Computed values

| Compound | Symmetry | Theory | Mean ε2 of the transitions between bands from 800 to 2500 nm | Mean absorption of a small sphere in water from 700 to 1350 nm [μm² per μm³] | Mean absorption of a small sphere in water from 400 to 700 nm [μm² per μm³] |
|---|---|---|---|---|---|
| rock-salt LaTe | Fm-3m | r2SCAN | 2.7 | 22.7 | 20.2 |
| Ti<sub>2</sub>NbSn | Fm-3m | r2SCAN | 34.3 | 4.4 | 12.5 |